Simulation summary

Al2GaB2Sb5 [R3m, #160]
functional: TPSS
remark: doubtful: it includes the strain energy of another functional's geometry
heat of formation: 0.24 eV/atom

AlGeTe3 [P-31m, #162]
functional: vdW-DF3-opt2
hole conductivity effective mass (directional harmonic mean): 0.308 mₑ

Al2O3 (aluminum oxide) [Pnma, #62]
functional: PBEsol
total (electronic + ionic) dielectric constant: 6.6
observed: Al2O3 (R-3c): static permittivity = 9 (ceramic, 95% density)

chalcopyrite InAgSe2 [I-42d, #122], +1.5% (110) biaxial strain, out-of-plane dimension fixed
functional: r2SCANh
calculated direct band gap: 0.958 eV
strain energy per atom: 4.346 meV per atom
average in-plane stress (tensile positive): 1.609 GPa
observed: unstrained InAgSe2 (I-42d): band gap = 1.18 eV

intermetallic Ca2AgY [P4mm, #99], at the lattice parameters of Ca2MgY
functional: r²SCAN
electrical resistivity at 300 K: 42.2 uOhm cm

Zr3O2S [P6_3/mmc, #194], at the lattice parameters of Zr3C2S
functional: r²SCAN
mean nearest-neighbor separation: 2.397 Å
average of the 6 shortest interatomic distances from the O site: 2.357 Å

AgCuBr6 (silver copper bromide) [R-3, #148]
functional: HSE06
remark: doubtful: a missing or small moment may come from starting with too little spin, or none
heat of formation: -0.01 eV/atom

ordered In0.8Ga0.2N [I-4, #82]
functional: r2SCAN+SOC
heat of formation: -0.18 eV/atom